First-principles data

compound, symmetry, case, functional, surface energy [J/m2]
Mg2Al2C2S, R-3m, (01-12)-oriented surface, r²SCAN+rVV10, 1.46